Computed values

NiPt2 (No. 194), (0001) surface plane; DFT (r2SCAN); surface energy 1.04 J/m²
Li2Mo2O7 (lithium dimolybdate) (No. 2), (121) surface plane; r2SCAN+U+rVV10; surface energy 0.53 J/m²
Cu2CdSiTeS3 (Cm), (110) surface; DFT (r2SCAN); surface energy 0.45 J/m²
TiB4O2N4 (No. 2), (001) surface plane; DFT (r2SCAN); surface energy 0.06 J/m²
NaNi2Si2 (No. 139), (103) surface plane, NSP calculation; DFT (r2SCAN); surface energy 1.06 J/m²
Be3ZnGa4As4Te4 (P2221), (010) surface; r2SCAN+rVV10; surface energy 0.79 J/m²
RbThS2 (No. 166), (10-14) surface plane; DFT (r2SCAN); surface energy 0.42 J/m²
Sr2BiAlO6 (No. 14), (112) surface plane; DFT (r2SCAN); surface energy 1.30 J/m²
VO[BO2F(OH)] (No. 2), (001) surface plane; r2SCAN+U+rVV10; surface energy 0.18 J/m²
Mg5Ta4O15 (P1), (102) surface; DFT (r2SCAN); surface energy 1.17 J/m²
Ir3Pt7Ge2 (No. 156), (0001) surface plane; r2SCAN+rVV10; surface energy 1.82 J/m²
CuTcO4 (No. 152), (01-12) surface plane; r2SCAN+U+rVV10; surface energy 0.34 J/m²
ZnIn2SnN4 (I-42m), (112) surface; r2SCAN+rVV10; surface energy 1.96 J/m²
Ag16HfTa14MoO48 (No. 146), (10-14) surface plane; DFT (r2SCAN); surface energy 1.21 J/m²
NaAg2Mg2Ga3S8 (No. 7), (100) surface plane; DFT (r2SCAN); surface energy 0.48 J/m²
3R-niobium disulphide, (0001) surface plane; r2SCAN+rVV10; surface energy 0.19 J/m²
LaYCu4 (No. 12), (201) surface plane; DFT (r2SCAN); surface energy 1.21 J/m²
W26C27 (Amm2), (021) surface; DFT (r2SCAN); surface energy 3.67 J/m²
GeSi3 (No. 115), (101) surface plane; DFT (r2SCAN) (remark: may be polar); surface energy 1.49 J/m²
TiNb2B4 (No. 71), (121) surface plane; DFT (r2SCAN); surface energy 3.14 J/m²
Hf2ZnN (Cmcm), (001) surface; DFT (r2SCAN); surface energy 1.80 J/m²
Ti4SiN3 (No. 194), (10-10) surface plane; DFT (r2SCAN); surface energy 1.65 J/m²
Ti2TaC2N (P63/mmc), (0001) surface; DFT (r2SCAN); surface energy 2.70 J/m²
Zn2BPN4 (No. 82), (102) surface plane; DFT (r2SCAN); surface energy 2.06 J/m²
Na23Sb7S31 (No. 5), (010) surface plane; DFT (r2SCAN); surface energy 0.26 J/m²
TlVCl3 (No. 194), (21-30) surface plane; r2SCAN+rVV10; surface energy 0.25 J/m²
Y2AcS4 (Cmcm), (023) surface; DFT (r2SCAN); surface energy 0.74 J/m²
Be15Tl2Ge15P32 (P-4), (211) surface; DFT (r2SCAN) (remark: may be polar); surface energy 1.13 J/m²
LiIrSi2O6 (No. 15), (100) surface plane; DFT (r2SCAN) (remark: may be polar); surface energy 1.31 J/m²
ScCuSn (F-43m), (331) surface; DFT (r2SCAN); surface energy 1.65 J/m²
Cu3Ge2Nb2O12 (No. 201), (100) surface plane; r2SCAN+U (remark: may be polar); surface energy 1.39 J/m²
LiLa2TaO6 (P21/c), (10-2) surface; DFT (r2SCAN); surface energy 0.97 J/m²